Compound  Functional  Remark  Net magnetic moment [μB/atom]
marokite (Mn₂CaO₄)  revTPSS  in its own antiferromagnetic order  0.00
T′-CuNd₂O₄  r2SCANh  in its own antiferromagnetic order; 4f moments left out  0.00